Calculated properties

Within SevenNet-l3i5 (machine-learned potential), CsRb₃Pd₂Bi₂As₂ (Amm2, No. 38) is found to have a highest Γ-point phonon frequency of the simulation cell of 278.7 cm-1.